{"formula": "amorphous In2O3", "case": "O atom (bonded to 3 In; 3.37 Å from the defect) at an O vacancy (charge 0; the missing O was bonded to 4 In; nearest metals In at 2.0 Å, In at 2.1 Å, In at 2.3 Å, In at 2.8 Å and In at 3.4 Å)", "xc": "DFT-r2SCAN", "remark": "such values missed their lab check; a learned potential made the glass; the structure isn't a minimum in HSE06; it may ionize in a larger cell", "¹⁷O quadrupole coupling C_Q (eQV_zz/h) [MHz]": 3.63, "η (EFG)": 0.23}
{"formula": "In-Zn-O in the amorphous phase (In:Zn at. ratio 2:1)", "case": "H atom (neighbours Zn at 1.67 Å (which has 3 O), In at 2.07 Å (5 O); nearest O at 2.67 and 2.75 Å) at interstitial H (charge -1; as H on metal; nearest metals Zn at 1.7 Å, In at 2.1 Å, In at 3.0 Å, Zn at 3.3 Å and In at 3.9 Å)", "xc": "DFT-r2SCAN", "remark": "such values missed their lab check, which had only other elements; a learned potential made the glass; usually not the lowest form at this charge", "²H NMR quadrupolar coupling parameter C_Q [MHz]": 0.040, "η (EFG)": 0.76}
{"formula": "AlN(10-10) with coadsorbed OH and H, one on each first-layer Al and N atom, respectively", "case": "Mo atom (bonded to 2 O and 2 Cl, and to 2 O of the surface) of intact adsorbed MoO2Cl2, θ = 1.08 nm⁻²", "xc": "PBEsol ΔSCF on r2SCAN+rVV10 geometries", "remark": "not checked against measurements; the surface is metastable, as it has a lower form; less sure, as electrons probably drifted into a level that the hole pulls down; less sure for a transition metal in a compound", "Mo 3d5/2 XPS chemical shift vs. Mo bonded to 2 O and 2 Cl in MoO2Cl2 vapor [eV]": -2.34}
{"formula": "Be-substituted Si3Ge (P-4m2, 6.25% of Ge atoms replaced, dopant density 7.5×10²⁰ cm⁻³)", "case": "neutral dopants arranged periodically in an ordered alloy, fixed undoped r2SCAN cell, without spin-orbit interaction", "xc": "LAK on r2SCAN geometries", "remark": "not checked against measurements", "energy of the conduction-band valley on the Γ→Z line at 0.33 of its length relative to the CB minimum, undoped host [eV]": 0.156, "shift on doping of the conduction valley located 0.33 of the way from Γ to Z relative to the conduction band minimum [eV]": -0.022}
{"formula": "zircon-type ZrSiO4", "case": "La–H complex (La_{Zr}–H_{i}), charge +2, spin 1, about C1 symmetry, nucleus: H with 1 O at 0.99 Å and 1 La at 2.67 Å, part of the defect, 6.53 Å from the atom with the most spin", "xc": "DFT-HSE06", "remark": "the defect's images may have set the spin's place", "¹H Fermi contact coupling [MHz]": -0.02, "T(¹H) (A∥ = A_iso + 2T) [MHz]": 0.20, "integrated spin magnetization in the atom's Voronoi volume [electrons]": 0.000}
{"formula": "BF adsorbed on Rh(100)", "xc": "RPBE//rev-vdW-DF2", "remark": "the same calculation in rev-vdW-DF2 missed its lab check", "formation energy relative to BH3(g), HF(g) and H2(g) [eV]": -2.93}
{"formula": "amorphous InGaZnO_x (In/Ga/Zn molar ratio 3/1/2)", "case": "In atom (bonded to 5 O and 1 H; to 6 O without the defect; 1.87 Å from the defect) at an O vacancy with one H 4.0 Å away (charge -1; as H on metal; the missing O was bonded to 2 In and 2 Zn; the metals nearest to the vacant site are In at 1.3 Å, In at 1.7 Å, In at 2.8 Å, Zn at 3.8 Å and Ga at 3.8 Å)", "xc": "DFT-r2SCAN", "remark": "such values missed their lab check, which had only other elements; a learned potential made the glass; metals trap two of the electrons, and in HSE06 such forms are almost never as stable as charge +1", "¹¹⁵In quadrupolar coupling constant C_Q [MHz]": 114, "η (EFG)": 0.35}
{"formula": "low-density a-InGaZnO4 (ρ = 5.53 g/cm³)", "case": "Ga atom (bonded to 4 O; 3.26 Å from the defect) at interstitial H (charge +1; as a hydroxyl; nearest metals In at 2.7 Å, In at 2.8 Å, In at 3.0 Å, Ga at 3.2 Å and Ga at 3.3 Å)", "xc": "DFT-r2SCAN", "remark": "not checked against measurements; a learned potential made the glass; includes a lasting rearrangement of the glass; without the cell's charged background, about 0.2 eV higher per unit of positive charge; with the core hole its sign may differ", "Ga 1s binding energy shift without final-state effects, relative to the Ga average in the defect-free film [eV]": 0.20, "Ga 1s binding energy shift in the initial-state approximation, relative to the same atom without the defect [eV]": -0.11}
{"formula": "unpassivated Al(111) surface", "case": "reaction GaMe3 → GaMe2* + Me* (dissociative adsorption), 1.10 nm² slab cell", "xc": "RPBE//r2SCAN+rVV10", "remark": "r2SCAN+rVV10 missed its lab check on barriers", "Ea (relative to the adsorbed state) [eV]": 0.08, "relative energy of the transition state (zero = separated reactants) [eV]": 0.41, "ΔE‡_rev [eV]": 0.21, "overall reaction barrier, maximum energy rise from any state to a subsequent state [eV]": 0.41}
{"formula": "Si3N4/GaN stack with interfaces on the polar GaN faces", "case": "N dangling bond (backed by two Si and one Ga) (charge +1; 1.4 Å into the amorphous Si3N4 from the interface at the Ga face (0001) of GaN; nearest its centre are N at 0.0 Å, N at 1.5 Å and Si at 1.9 Å) in a stack", "xc": "PBEsol on HSE06 geometries", "remark": "atoms' shifts narrowly missed their lab check; one small model of the interface", "defect-induced initial-state N 1s binding-energy shift for one atom 2.8 Å from the defect center (lower-valued of 2 site types at that distance) [eV]": 0.43, "defect-induced initial-state N 1s binding-energy shift for one atom 2.8 Å from the defect center (higher-valued of 2 site types at that distance) [eV]": 0.68, "initial-state N 1s binding-energy shift caused by the defect, mean over 2 atoms 2.9 Å from the defect's centre, the 3rd highest in value of 3 sorts there [eV]": 0.29, "defect-induced ΔEB(N 1s) (initial state, one atom 2.9 Å from the defect center, 2nd highest of 3 distinct values there) [eV]": 0.34, "initial-state N 1s core-level shift (CLS) in binding energy due to the defect for a single atom at 2.9 Å from its centre (highest in value of 3 inequivalent sites there) [eV]": 0.44, "defect-induced initial-state Si 2p core-level shift for one atom 3.1 Å from the defect center [eV]": 1.16}
{"formula": "monoclinic ZrO2", "case": "Ga–Ga complex (Ga_{Zr}–Ga_{Zr}), in the q = -2 charge state", "xc": "DFT-r2SCAN", "remark": "such values missed their lab check", "initial-state O 1s core-level binding energy shift relative to the pristine crystal for an atom 4.4 Å from the defect center [eV]": -0.79}
{"formula": "substitutional Mo on the Ni sublattice at the Σ5 (310)/[001] STGB in fluorite NiSi2", "case": "most stable site, solute coverage of 1 atom per 0.92 nm²", "xc": "DFT-r2SCAN", "distance from the Mo solute to the nearest Si atom [angstrom]": 2.46, "distance from the Mo solute to the nearest Ni atom [angstrom]": 2.75, "Q_Bader(Mo solute) [e]": 0.37, "Hirshfeld-partitioned magnetic moment of solute Mo [μ_B]": 0.00, "V_Vor(Mo solute) [Å³]": 13.1}
{"formula": "Al/P co-substituted Pca2₁ HfO2 (Al on 3.12% of cation sites, P on 3.12% of cation sites)", "case": "no applied stress, one SQS realization with cell contents Hf30AlPO64", "xc": "r2SCAN+rVV10", "remark": "a more distorted form of the stress-free polar phase is lower", "mean Born dynamical charge of Al [e]": 3.41, "mean Born dynamical charge of Hf [e]": 5.18, "mean Born dynamical charge of P [e]": 4.15, "mean Born dynamical charge of O [e]": -2.55}
{"formula": "*CH3CHI → *CH2CHI + *H over Cu(111)", "xc": "harmonic transition-state theory on RPBE//rev-vdW-DF2", "remark": "only an estimate, as no saddle converged; further bonds break past the saddle", "decadic logarithm of the forward rate coefficient in s⁻¹ at 200 °C": -2.3, "decadic logarithm of the forward rate coefficient in s⁻¹ at 300 °C": 0.3, "decadic logarithm of the forward rate coefficient in s⁻¹ at 400 °C": 2.2, "300 °C reverse rate constant per site at unit coverages, log10(k/s⁻¹)": 3.4}
{"formula": "β-Si3N4(0001) with surface densities of 6.0 nm⁻² for NH2 and 6.0 nm⁻² for NH", "case": "band of the bend of NH bonded to two Si (mixed with the antisymmetric Si-N stretch of NH bonded to two Si; the 2nd highest in wavenumber of 3 such; one mode per cell) at the reacting site after the step N-H* + B2H6 → N-B2H5* + H2, lateral cell size 1.5 nm²", "xc": "DFT-PBEsol", "remark": "such values missed their lab check in r2SCAN+rVV10; the product may have lower forms", "ν̃_harm [cm⁻¹]": 1092}
{"formula": "gas-phase dissociation Cu(acac)(PMe3) → Cu(PMe3) + acac", "case": "acac: acetylacetonato", "xc": "B2GP-PLYP-D3(BJ)//ωB97X-D3(BJ)", "remark": "not checked against measurements", "bond dissociation energy at 0 K [eV]": 4.58}
{"formula": "4H-SiC(0001) with a full H monolayer on the surface Si atoms, after 9.2 nm⁻² of the H have been replaced by Cl", "case": "lateral cell area of 0.98 nm²", "xc": "r2SCAN+rVV10", "remark": "a rebuilt layer, which a real surface needn't reach; from a provisional projection; on the hexagonally stacked one of this polytype's two terraces", "Cl-Si ICOHP (avg.), added Cl attached to 1 Si [eV]": -7.78, "mean Cl-Si bond order (ICOBI) for added Cl bonded to 1 Si": 0.90}
{"formula": "Ru(10-10) with one Ru atom 0.7 Å below the surface replaced by H", "case": "H displaced to one side of the vacant site, energy includes forming the vacancy", "xc": "RPBE on rescaled rev-vdW-DF2 geometries", "remark": "the same calculation in rev-vdW-DF2 missed its lab check on pure metals", "substitution energy of H for Ru, H from gaseous ½ H2, Ru returned to solid Ru [eV]": 1.13, "segregation energy ΔE_seg referenced to a like site 4.6 Å beneath the surface (negative values favour this site) [eV]": -1.33}
{"formula": "oxygen vacancy with 2 incorporated hydrogen atoms near the interface of amorphous HfO2 on amorphous SiO2", "case": "2.7 angstroms inside the HfO2 (amorphous) from interface 1", "xc": "DFT-HSE06", "remark": "one site in one model; includes a wider rearrangement of the stack; a lower structure may be missing; not checked against measurements", "total energy gain from adding 2 free H atoms, charge state +2 throughout [eV]": 4.80, "total detachment energy of 2 H to free atoms, Fermi level at midgap of amorphous HfO2 [eV]": 4.80}
{"formula": "amorphous InGaZnO_x (In/Ga/Zn molar ratio 10/1/1)", "case": "In atom (bonded to 6 O; 3.71 Å from the defect) at interstitial H (charge -1; as H on metal; nearest metals In at 1.8 Å, Ga at 2.3 Å, In at 2.9 Å, In at 2.9 Å and In at 3.7 Å)", "xc": "HSE06 on r2SCAN geometries", "remark": "such values missed their lab check, which had only other elements; a learned potential made the glass; usually not the lowest form at this charge", "¹¹⁵In quadrupolar coupling constant C_Q [MHz]": 404}
{"formula": "zinc-blende SiGe", "sg": "F-43m", "case": "Ni on Si's site, an ordered alloy, in its lowest form at each charge", "xc": "DFT-r2SCAN", "remark": "the spin is unsure; not checked against measurements", "ΔV_rel (q = -1, EF = EV) [Å³]": -5.1, "Ω_rel for q = -1 with EF at the conduction-band minimum [Å³]": -2.3, "min. slope of formation energy vs. (001) biaxial tensile strain across orientational variants of the defect, q = -1, EF = VBM [meV/%]": -70, "maximum dE_f/dε over defect orientations for biaxial tensile strain in the (001) plane, q = -1, EF at the VBM [meV/%]": 88, "minimum ∂E_form/∂ε over orientations, uniaxial tension along [110] with lateral relaxation, charge state -1, Fermi level at Ev [meV/%]": -73, "formation energy change per unit tensile strain under [110] uniaxial stress, highest value over orientations, q = -1, EF at the valence band maximum [meV/%]": 42}
{"formula": "Ga-Zn-O in the amorphous phase (Ga:Zn at. ratio 1:2)", "case": "hydroxyl's O at interstitial H (charge +1)", "xc": "HSE06 ΔSCF on r2SCAN geometries", "remark": "a learned potential made the glass; without the cell's charged background, about 0.2 eV higher per unit of positive charge; most sites include a lasting rearrangement of the glass", "mean O 1s core-level binding-energy shift over 27 sites (relative to the O mean in the defect-free film) [eV]": 1.35, "O 1s core-level binding energy shift relative to the O average in the defect-free film (minimum over 27 sites) [eV]": 0.56, "maximum ΔEB(O 1s) over 27 sites, referenced to the mean for O in the defect-free film [eV]": 2.43, "ΔBE(O 1s) vs. the defect-free film's O mean, avg. of the 7 sites bonded to 1 Ga + 1 Zn [eV]": 1.23, "ΔBE(O 1s) vs. the defect-free film's O mean, avg. of the 6 sites bonded to 1 Ga + 2 Zn [eV]": 1.59, "mean O 1s binding energy of the 3 sites bound to 2 Zn minus that of all O atoms in the defect-free film [eV]": 0.66}
{"formula": "amorphous phase of GeSe2", "case": "one HCl molecule, guest in the most stable position of one cell, its centre 3.39 Å from the nearest atom of the empty glass, nearest guest–host pair H–Se at 2.34 Å", "xc": "rev-vdW-DF2 on r2SCAN+rVV10 geometries", "remark": "not checked against measurements; a learned potential made the glass", "E(host + dissolved gas) − E(host) − E(free gas) [eV]": -0.46}
{"formula": "Hf", "sg": "No. 194", "case": "Rh diffusing interstitially", "xc": "DFT-r2SCAN", "remark": "not checked against measurements; activation energies built on it missed their lab check", "migration barrier Em (∥ [010]) [eV]": 0.11, "activation energy for migration within the (001) plane [eV]": 0.13, "Em (3D) [eV]": 0.14}